First-principles data

Within r2SCAN+rVV10, R-3m PtCoO2(0001) on P21/c SrNb2O6(011) (remark: this method failed a lab check: work of separation) is found to have an interfacial work of separation of 1.52 J/m².
ZrSSe on Mo0.5W0.5Se2 was studied in r2SCAN+rVV10, where its interlayer binding energy equals 15.71 meV Å⁻², its interlayer distance equals 3.492 Å and its interfacial dipole equals 0.099 eV.
I4₁/amd GdVO₄(100) grown on Immm Rb₂PtS₂(011) was studied in r2SCAN+rVV10, where its interfacial work of separation equals 0.68 J/m², its minimum atom–atom distance between film and substrate equals 2.60 Å and its interfacial dipole equals 2.26 eV.
Cmmm Nb₅B₆(010) grown on P4₂/nmc ZrO₂(001) was studied in r2SCAN+rVV10 (remark: this method failed a lab check: work of separation), where its interfacial work of separation equals 2.61 J/m².
Within r2SCAN+rVV10, Cd(0001) on Nb2C(01−12) (anti-CdI2 structure) is found to have an interfacial work of separation of 2.58 J/m², an interfacial work of adhesion (bounded above by 2γ of the metal) of 0.92 J/m², a Young–Dupré contact angle of 0 deg and an interfacial distance of 2.05 Å.
Si(001)/CoSi₂(001) heterointerface of the sevenfold type with Bi atoms occupying Si sites (incorporated dose: 1.69x10^14 at/cm2) was studied in DFT-r2SCAN (remark: an idealized interface; this method failed its lab check), where its barrier height for electrons (ΦB,n) equals 0.06 eV and its Schottky barrier height to p-type material, φBp equals 0.71 eV.
Pnna GeAsSe(001) grown on Ia3̄ In₂O₃(100) was studied in r2SCAN+rVV10, where its minimum atom–atom distance between film and substrate equals 1.80 Å.
substitutional Al on the Si site at the Er₃Si₅(112̄1)/Si(001) interface (incorporated dose: 1.69x10^14 at/cm2) was studied in DFT-HSE06 (remark: another sort of site lies lower; an idealized interface; the same calculation in r2SCAN failed its lab check), where its segregation energy relative to bulk silicon equals -1.33 eV, its E(solute at interface) − E(solute in bulk Er₃Si₅) equals 0.04 eV and its impurity energy in bulk Er₃Si₅ relative to bulk silicon equals -1.37 eV.
Cr3Si on AlP(001) was studied in r2SCAN with HSE06 band edges (remark: this method failed a lab check: a barrier's change between two contacts on one III–V crystal; this method failed a lab check: a barrier's change between two nitrides or other such compounds on Si or Ge), where its Schottky barrier height for electrons equals 0.58 eV and its Schottky barrier height for holes equals 1.68 eV.
Within r2SCAN+rVV10 with HSE06 band edges, R3̄ MgPdF₆(011̄2) covered by P6/mmm SrPd₅(112̄1) (remark: this method failed a lab check: a barrier's change between two metals on one substrate) is found to have a Schottky barrier height for electrons of 0.62 eV and a Schottky barrier height for holes of 3.62 eV.
Within DFT-r2SCAN, ErS on GaN(000-1) is found to have an interfacial energy per unit area (γ_int) of 0.61 J/m².
Cmc2₁ Si₂N₂O(100) grown on Fm3̄m Al(111) was studied in r2SCAN+rVV10 (remark: this method missed its lab check), where its optical dielectric constant of the film along the surface normal equals 3.03.